Calculated properties

[r2SCAN+rVV10] hydrogenated amorphous SiCN with 21 atomic percent hydrogen (simulated as Si46N32C26H28), one CH4 molecule, most stable site in a single supercell, center 2.3 Å from the nearest unperturbed host atom, shortest guest–host distance d(H–H) = 1.98 Å (remark: not checked against measurements; the glass is a bond-switching model; for the intact gas, which may also react with the glass): E_sol (vs. free gas, < 0 if bound) = -0.12 eV, ZPE correction to E_sol = 0.07 eV
[LAK on r2SCAN geometries] amorphous In-Ga-Zn oxide (In:Ga:Zn = 2:1:1), O atom (bonded to 3 In and 1 Zn; 3.75 Å from the defect) at an O vacancy (charge +2; the missing O was bonded to 2 In, 1 Ga and 1 Zn; nearest metals Zn at 2.2 Å, Ga at 2.4 Å, In at 2.4 Å, In at 2.6 Å and Zn at 3.5 Å) (remark: such values missed their lab check; a learned potential made the glass): oxygen-17 quadrupolar coupling C_Q = 2.96 MHz
[detailed balance with unit sticking on optB88-vdW//rev-vdW-DF2] TaBr3 adspecies on the Si termination of TaSi2(10-12) (remark: the same calculation in rev-vdW-DF2 missed its lab check on binding energies; the surface itself rearranges): log10(k_des/s⁻¹) at 200 °C = -28.2, log10(k_des/s⁻¹) at 300 °C = -20.0, log10(k_des/s⁻¹) at 400 °C = -14.3
[RPBE-D3//r2SCAN+rVV10] atomic O adsorbed on α-quartz SiO2(10-10) with 7.6 vicinal silanols per nm², coverage 0.76 per nm², reacted: O2H (with OH from the surface, on Si) (remark: the same calculation in r2SCAN+rVV10 missed its lab check; other products may be lower): ΔE_ads, reactive, from the gas phase (exothermic < 0) = -1.57 eV
[r2SCAN with a full core hole] amorphous mixed oxide of indium, gallium and zinc in the atomic proportions 1:1:2, O atom (neighbours Zn at 1.94 Å (which has 4 O), Zn at 2.02 Å (4 O), Zn at 2.05 Å (4 O), In at 2.14 Å (6 O)), defect-free, melt-quenched sample 4, broadened by 1 eV, energy scale aligned to the experimental peak of ZnO (remark: not checked against measurements; a learned potential made the glass): O K-edge σ_abs at peak 1 of 3 = 1.33 Mb, O K-edge XAS intensity at the top of peak 2 of 3 (as a cross section) = 0.68 Mb, O K-edge XANES intensity at the top of peak 3 of 3 (as a cross section) = 0.61 Mb
[DFT (LDA)] rutile modification of TiO2, single-domain (111) film, 50% of the misfit to RuO2 accommodated elastically, C2/m structure, referred to ideal rutile axes a ≤ b, 0 K, constant-strain conditions (remark: the same calculation in r2SCAN+rVV10 missed its lab check; its symmetry isn't settled; undoped rutile TiO2 comes out much too soft): isotropic average of the static dielectric tensor = 269, zero-frequency dielectric constant for E ⊥ film plane = 310, static k-value in the a direction = 214, static relative permittivity along the b axis = 214, static permittivity parallel to the c axis = 377
[hybrid DFT (HSE06)] F on O's site in amorphous In-Ga-Zn oxide (In:Ga:Zn = 1:4:1), at an O site originally bonded to Ga at 1.80 Å, Ga at 1.81 Å, Ga at 2.03 Å (remark: a learned potential made the glass; not checked against measurements; one site in one model): ΔE_rxn of O vacancy filling (½F2 reference, charge 0 → +1, E_F = E_C, negative when favored) = -3.54 eV, ΔE_rxn of O vacancy filling (½F2 reference, charge +2 → +1, E_F = E_C, negative when favored) = -5.80 eV
[r2SCAN+rVV10] SiBCN glass (H atomic fraction 8%, model stoichiometry Si28B24N54C8H10), reaction Si-C + HF → Si-F + H-C of one molecule with one Si-C bond, product configuration for scission of one 1.9 Å bond selected as typical, originally with 3 N and 1 C on the attacked Si and 2 B and 2 Si on the outgoing C, whose other bonds lay at 99°, 107° and 119° to it (remark: the glass is a bond-switching model; other bonds change too; the molecule splits at another bond first): separation between the Si under attack and the departing C = 3.82 Å, Si–F_mol distance at the attacked Si = 1.57 Å, separation between the incoming molecule's F and the transferred H = 3.41 Å, internuclear distance r from the migrating H to the leaving-group C = 1.10 Å
[ωB97M-V//ωB97X-D3(BJ)] gas-phase dissociation TiCl(OEt)⁻ → TiCl⁻ + OEt (remark: not checked against measurements; a structure keeps a stray imaginary mode): fragmentation energy at 0 K = 4.52 eV
[r2SCAN+rVV10] TiI4 adsorbed on bare Rh(111), coverage 1.01 per nm², intact (remark: this method missed its lab check; partly dissociated, with a bond stretched by over 18%; at best metastable, as a reacted form is lower in r2SCAN+rVV10): adsorption energy (negative if bound) = -5.97 eV
[ωB97M-V/SMD//B3LYP-D4] aqueous substitution reaction between H2SO4 and Ti(OH)3(NHTi(OH)3) yielding Ti(OH)3(OS(O)2(OH)) and Ti(OH)3(NH2), undissociated solutes at 1 mol L⁻¹ in pure water, no explicit solvent molecules (remark: checked against only a few measurements): free-energy change ΔG from reactants to products at 25 °C = -97.6 kJ/mol, Δ_rE (electronic) = -90.7 kJ/mol
[transition-state theory on r2SCAN+rVV10] NH2/NH-terminated amorphous Si3N4 (4.3 NH2/nm², 4.3 NH/nm²), reaction C7H5O2* + H* → PhCOOH at a full inhibitor layer of benzoic acid (bound by PhCOOH + NH2* → C7H5O2* + NH3; 4.3 per nm²), 1.16 nm² supercell (remark: this method missed its lab check on layers' densities and losses; its edge-sharing tetrahedra may be unusually reactive; one patch of a glass that a learned potential made; other bonds change too; the loss may only thin the layer; the saddle may be that of another motion; the slab has a lower form): log10 of the net rate per site in s⁻¹ at 150 °C, for this reaction in the absence of competing ones = -22.4, log10 of the net rate per site in s⁻¹ at 250 °C, for this reaction in the absence of competing ones = -14.4, log10 of the net rate per site in s⁻¹ at 350 °C, for this reaction in the absence of competing ones = -9.1, log10 of the net rate per site in s⁻¹ at 450 °C, for this reaction in the absence of competing ones = -5.2
[ωB97M-V/SMD//B3LYP-D4] Ge–Ge bond scission by HF2⁻ in water for the germanium model cluster Ge(OH)3–GeH3, plus 3 explicit H2O, etchant conc. 1 M, proceeding associatively (remark: this method missed its lab check; ωB97M-V's barriers for Ge and SiGe are far above those from measured etch rates): Gibbs energy of activation at 25 °C taken as the largest increase from the reactants or any preceding minimum = 135.5 kJ/mol, log10 of the per-bond transition state theory rate in s⁻¹ at 25 °C in 1 M etchant = -10.9, base-10 logarithm of the second-order rate constant per bond in L/(mol·s) from the Eyring equation at 25 °C and infinite dilution = -10.9
[r2SCAN ΔSCF on r2SCAN+rVV10 geometries] pristine NiSi(010) in the Pnma setting with b as the smallest lattice parameter, Si atom (bonded to H and 3 Cl, and to Si of the surface) of intact adsorbed SiHCl3, surface coverage 0.89 nm⁻² (remark: its lab check passed, but had no case like this; the thin slab distorts; the surface is metastable, as it has a lower form; at best metastable, as a reacted form is lower): Si 2p3/2 XPS peak position on a Fermi-referenced binding-energy scale calibrated with one measured line = 101.29 eV, silicon 2p3/2 core-electron binding energy shift (ΔCEBE) from the same level in the substrate = 1.72 eV, Si 2p3/2 BE shift from the substrate line (initial-state part only) = 1.48 eV, final-state contribution to the Si 2p3/2 core-level shift relative to the substrate peak = 0.24 eV
[r2SCAN+rVV10] hydroxylated bixbyite In2O3(111) (3.4 bridging OH nm⁻²) after exchange of 2.3 OH nm⁻² for Br, 1.78 nm² surface cell: energy of the highest occupied electronic state in the slab's upper half, with the vacuum level at zero = -7.06 eV, LUMO level of the upper half of the slab relative to vacuum = -5.16 eV
[LAK on r2SCAN geometries] silicon (space group Fd-3m) substitutionally doped with arsenic to 2.3×10²⁰ atoms/cm³ (0.463 atomic percent), periodic neutral impurities, r2SCAN lattice of the undoped host, spin-orbit coupling neglected (remark: not checked against measurements): E_F − E_C (undoped host with the same number of electrons in jellium) = 0.115 eV
[DFT (r2SCAN)] Be17Hf2 in R-3m, no. 166: a-axis length of the hexagonal cell = 7.467 Å, c-axis length of the hexagonal unit cell = 10.898 Å
[DFT (r2SCAN)] non-crystalline InGaZnO4, Zn atom (bonded to 4 O and 1 H; to 5 O without the defect; 2.15 Å from the defect) at an O vacancy holding one H (charge +1; as H on metal; the missing O was bonded to 1 In, 2 Ga and 1 Zn; nearest metals Ga at 1.8 Å, Zn at 2.1 Å, In at 2.3 Å, Ga at 2.3 Å and Ga at 3.4 Å) (remark: such values missed their lab check; a learned potential made the glass): C_Q(⁶⁷Zn) = 29.1 MHz, EFG asymmetry parameter η = 0.18
[rev-vdW-DF2 + harmonic transition-state theory] outward diffusion of H at the stepped Mo(321) surface, the most weakly bound atom of an adsorbed layer of 14.4 H atoms/nm² (8 per cell), with the others left on the surface, from its most stable site 2.15 to 4.3 Å deep to that up to 2.15 Å deep, no tunneling (remark: not checked against measurements): rate constant at 200 °C expressed as log₁₀(k/s⁻¹) = 10.5, rate constant at 300 °C expressed as log₁₀(k/s⁻¹) = 11.0, rate constant at 400 °C expressed as log₁₀(k/s⁻¹) = 11.4
[DFT-PBEsol] Si(001)-(2×1) slab with the remaining surface sites passivated by hydrogen, band of the twist of SiH2 bonded to two Si (one mode per cell) at the reacting site before the step Cl* + H* → HCl(g) (with both atoms from the first of two neighbouring top atoms that aren't dimerised (SiH-Cl and SiH-H); each site atom also has an outer H), cell area 2.4 nm²: ν̃_harm = 577 cm⁻¹
[LAK + Boltzmann transport with a constant mean free path] ScRuGe in P-62m, r2SCAN structure (remark: the same calculation in r2SCAN missed its lab check; the mean Hall coefficient's sign depends on the scattering that is assumed; so anisotropic that a polycrystal's value can lie far from the mean; numerically unsure, as it hardly conducts in one direction): ordinary R_H (B ∥ a, B → 0, 295 K) = -16.9 ×10⁻¹⁰ m³/C, initial slope dρ_H/dB of the ordinary Hall resistivity at 295 K for B ∥ c (negative if electron-like) = -21.2 ×10⁻¹⁰ m³/C, ordinary R_H at 295 K (low-field limit, directional average, negative if electron-like) = -18.3 ×10⁻¹⁰ m³/C
[DFT-PBEsol] rutile TiO2 with 1 Mg for Ti and 1 O vacancy in 8 formula units, lowest arrangement found, (101) film clamped to the lattice of IrO2, space group P1 (remark: not checked against measurements; for one orientation of the dopants): strain energy referenced to the fully relaxed, stress-free cell = 15.3 meV per formula unit, average in-plane normal stress (positive in tension) = -4.3 GPa, ε_in-plane imposed through the basal lattice constant (tensile strain positive) = -2.97 %, in-plane epitaxial strain applied through c (positive for tension) = 6.09 %
[DD-r2SCAN] wurtzite AlN in P63mc, O on N's site next to a vacancy of Al, in its lowest form at each charge (remark: the spin is unsure; not checked against measurements): V_rel (q = 0) = 2.4 Å^3, strain derivative of the formation energy in charge state 0 under tensile biaxial strain in the (001) plane = -64 meV/%, rate of change of the formation energy with uniaxial-stress tensile strain along [100], q = 0, lowest value over orientations = -36 meV/%, dE_f/dε for uniaxial stress ∥ [100] (ε > 0 in tension, q = 0, max. over orientations) = 4 meV/%
[DFT (r2SCAN)] Al-terminated L12 Al3Sc(100) with one adsorbed H atom per cell, periodic surface cell of 134 Å²: mean Al-H bond length between added atoms and substrate = 1.81 Å
[hybrid DFT (HSE06)] single H2O inserted into amorphous In-Ga-Zn oxide (2:1:3 cation ratio) as an intact molecule or an OH pair, mean over sites beside voids, Fermi level at the conduction band minimum, against water vapour (remark: a learned potential made the glass; not checked against measurements, and a related check on crystals missed; without dispersion): formation energy (charge 0, as two hydroxyls) = -0.96 eV, formation energy (charge 0, as a whole molecule) = -0.17 eV
[ωB97M-V//ωB97X-D3(BJ)] gas-phase dissociation SiEtCl⁺ → SiCl + C2H5⁺ (remark: not checked against measurements): fragmentation energy at 0 K = 2.63 eV
[HISS] an O vacancy near the interface of SiO2 on Si3N4, 1.5 Å into the amorphous SiO2 from interface 1, at a site bonded to 2 Si (remark: one site in one model; includes a wider rearrangement of the stack; not converged with the cell's size; the same calculation in HSE06 missed its lab check): (+2/0) charge transition level above the a-Si3N4 VBM = 0.48 eV
[ωB97M-V//ωB97X-D3(BJ)] gas-phase reaction e + CoCl(CO) → Co(CO) + Cl⁺ + 2e (remark: not checked against measurements; spin-contaminated): thermochemical threshold at 0 K = 17.71 eV
[rev-vdW-DF2] F adatom on Pd(100), fluorine coverage of 1.6 nm⁻², most stable position: lowest of the three vibrational frequencies of F (host atoms fixed) = 57 cm⁻¹, F vibrational frequency (second highest of three modes, frozen lattice) = 216 cm⁻¹, F vib. freq. (fixed host, max. of 3 modes) = 331 cm⁻¹
[ωB97M-V without VV10//ωB97X-D3(BJ)] gaseous CBrI3, name: bromotriiodomethane (remark: not checked against measurements): mean static electronic polarizability ⟨α⟩ = 20.0 Å^3
[CCSD(T)//ωB97X-D3(BJ)] bimolecular gas-phase exchange RhCl3 + AlH3 → RhHCl2 + AlH2Cl (remark: not checked against measurements; a ground state's spin is unsure; a large T1 diagnostic): heat of reaction ΔH at 298 K = -183.3 kJ/mol
[rev-vdW-DF2//r2SCAN+rVV10] WCl5 adsorbed on amorphous HfO2 with 6.7 OH per nm², coverage 0.84 per nm², intact (remark: not checked against measurements; one small patch, and a learned potential made the glass; a bond of the surface opens): adsorption energy (negative if bound) = -2.54 eV